[r2SCAN] scandium ruthenium carbide (Sc₃RuC₄) (space group Immm, No. 71): median-to-maximum ratio of the plasma frequencies along the three principal axes = 0.80, total solar absorptance of a smooth, flat surface = 53 %, daylight transmittance at a film thickness of 10 nm = 28 %, plasmonic FOM (−Re ε/Im ε) at 633 nm = 0.00, reflectance (633 nm) = 46 %, ΔR between polarizations at 633 nm = 16 points
[r2SCAN] Pd4Cu3Al2 (space group P-3m1): formation energy per atom = -0.5 eV per atom
[r²SCAN+rVV10] Y4ZnTe3 (space group Cmmm): median-to-maximum ratio of the plasma frequencies along the three principal axes = 0.94, total solar absorptance of a smooth, flat surface = 57 %, daylight transmittance at a film thickness of 200 nm = 0.00 %, plasmonic FOM (−Re ε/Im ε) at 555 nm = 0.00, reflectance (555 nm) = 28 %, ΔR between polarizations at 555 nm = 7 points
[r²SCAN+rVV10] Sc₅Sb₄Se(1 0 3) slab (space group Immm, No. 71): workfunction = 4.1 eV
[r2SCAN] zirconium nitride (Zr₂N) (space group P4₂/mnm, No. 136): magnetization M = 0.0 μB/atom
[HSE06] Ga₂SrAs₂O₇ (space group R32, No. 155): magnetization M = 0.0 μB/atom
[ensemble Monte Carlo (on r²SCAN's valleys corrected by HSE06)] hafnium tin oxide (HfSnO₄) (space group P2/c, No. 13), bands: hse06, direction: fastest, kelvin: 300, field: 300, length: 50: μe along the field (Monte Carlo) = 150 cm²/Vs
[HSE06] potassium copper bromide (K₂CuBr₃) (space group Pnma, No. 62): volume = 31 Å^3/atom
[r²SCAN+rVV10] lead titanium sulfide (PbTiS₂) (space group R3̄m, No. 166): magnetization M = 0.0 μB/atom
[r²SCAN+rVV10] thallium bismuth selenide (TlBiSe₂) (space group R3̄m, No. 166): formation energy per atom = -0.5 eV per atom
[HSE06] rubidium fluoride (RbF₃) (space group P2₁2₁2₁, No. 19): theoretical smallest direct gap = 4.34 eV
[r²SCAN+U] RaCuPO₄F (space group P2₁2₁2₁, No. 19) (remark: the magnetic order is undecided): magnetization M = 0.1 μB/atom
[Boltzmann equation in PET-OMat, on a structure that the potential relaxed and DFT didn't] copper nickel vanadium oxide (CuNiV₄O₁₂) (space group C2, No. 5), temperature: 300 (remark: without scattering by spins): b-axis lattice thermal conductivity at 300 K (machine-learned interatomic potential, phonon BTE) = 2.12 W m⁻¹ K⁻¹, lattice thermal conductivity along [001] at 300 K obtained by solving the BTE with MLIP force constants = 2.58 W m⁻¹ K⁻¹
[r2SCAN] intermetallic RhZn₄ (space group I4/m, No. 87): magnetization M = 0.0 μB/atom
[r²SCAN+rVV10] intermetallic HfTaFe₄(112̄2) slab (space group P3̄m1, No. 164): workfunction = 4.2 eV
[HSE06, on the structure from r²SCAN+U+rVV10, of the electrons alone, at long wavelengths] gadolinium tungsten oxide (Gd₂W₄O₁₅) (space group P1̄, No. 2): index of refraction = 1.928, double refraction = 0.101
[first-order quasi-harmonic phonons in HSE06 (with r²SCAN's k-mesh correction)] double perovskite TaAlCa₂O₆: HSE06 equilibrium volume at 300 K with phonon contributions = 11.19 Å^3/atom, proportion of the positive thermal expansion contribution cancelled by negative-Grüneisen phonons at 300 K in HSE06 = 0.00 %
[r²SCAN+rVV10] WCaSrBaO₆(1 0 0) slab (space group Cm, No. 8): E_surf = 1.2 J/m^2
[r²SCANh, of the electrons alone, at long wavelengths] antifluorite Na₂O: double refraction = 0.000, index of refraction = 1.642
[strained cells' stresses (r²SCAN+rVV10)] ordered Mg₀.₆Hg₀.₄Se (space group I4̄m2, No. 119): longitudinal elastic stiffness given to AMSET = 72 GPa
[r²SCAN+U] RhNiTeO₆ (space group P4₂nm, No. 102): formation energy per atom = -1.1 eV per atom
[r2SCAN] Rb2PdP2 (space group Cmcm): incompressibility = 23 GPa
[HSE06] Gd3CuO6 (space group P-1): theoretical electronic band gap = 2.2 eV
[Ziman's formula (on r²SCAN's electron-phonon coupling, with PBEsol's spin-orbit correction)] intermetallic SrSn₃ (space group R3̄m, No. 166): d ln ρe-ph/dT at T = 300 K (r2SCAN, SOC-corrected where applicable) = 0.340 % per K